First-principles data

* Na2CaMnAl2(PO4)2(OH)2F4 (P-1): r²SCAN+U nearest neighbours (H–O) 0.98 Å, nearest neighbours (P–O) 1.53 Å, nearest neighbours (Al–F) 1.85 Å, nearest neighbours (Mn–O) 2.16 Å, nearest neighbours (Ca–F) 2.28 Å, nearest neighbours (Na–F) 2.30 Å
* Y2ScAu6 (C2/m): DFT (r2SCAN) nearest neighbours (Au–Au) 2.92 Å, nearest neighbours (Sc–Au) 2.94 Å, nearest neighbours (Y–Au) 2.97 Å